DFT-HSE06 run on AgBC4N4 in P-43m, As substituting for N, 1 in 16 finished: ΔE_sub = 2.28 eV
DFT-r2SCAN run on Ba3Au4, film, in (010) orientation,, approximately 12 Å thick, with Ni on the outermost Au sites finished: computed Eg = 0.00 eV
r2SCAN+D3(BJ) run on MgZn2Se3(100) slab in I-4m2, 8.1 Å slab finished: electron affinity χ = 3.46 eV
r2SCAN+rVV10 run on ScTi7Ni4 in Imma, middle dopant–dopant configuration finished: average DOS within approximately ±0.4 eV of the Fermi level = 1.072 states/eV per atom, binding energy Eb of the defect pair (negative for attraction) = 0.055 eV
DFT-PBEsol run on BaCuGe3, film, in (100) orientation,, ca. 9 Å thick, in the ordered crystal's own setting (remark: doubtful) finished: average DOS within approximately ±0.2 eV of the Fermi level = 0.307 states/eV per atom
DFT-r2SCAN run on K2NiF4-type dicalcium silicate, substitutional Au on the Si site (Au_Si), 1 of 5 replaced finished: ΔE_sub = 11.32 eV
DFT-PBEsol run on TaVCrCo in I4/mmm finished: net magnetic moment μ = 0.20 μB per atom
vdW-DF-cx run on Cd8Se7Te in Pm, neutral Se-on-Cd antisite defect (Se_Cd) (site 5 of 6), 32-atom simulation cell, with respect to the elemental phases (remark: doubtful: it includes the strain energy of another functional's geometry) finished: formation enthalpy = 2.65 eV